{"formula": "single Co adatom on Ru(0001) with 0.25 ML Zr substituted into the top layer", "xc": "r²SCAN+rVV10", "remark": "this method missed its lab check on metal adatoms; the added element's arrangement is assumed", "energy of adsorption from the free atom (negative for stable adsorption) [eV]": -4.499}
{"formula": "individual manganese atom adsorbed on the (111) surface of aluminum under an equibiaxial compressive strain of 1.5%", "xc": "RPBE", "remark": "the same calculation in r2SCAN+rVV10 missed its lab check on metal adatoms", "energy of adsorption from the free atom (negative for stable adsorption) [eV]": -1.857}
{"formula": "magnesium adatom on tungsten (110)", "xc": "r²SCAN+rVV10", "remark": "this method missed its lab check on metal adatoms", "energy of adsorption from the free atom (negative for stable adsorption) [eV]": -2.448}
{"formula": "a single Pt adatom on Au(111) under 1.5% of biaxial tension", "xc": "r²SCAN+rVV10", "remark": "this method missed its lab check on metal adatoms", "energy of adsorption from the free atom (negative for stable adsorption) [eV]": -4.334}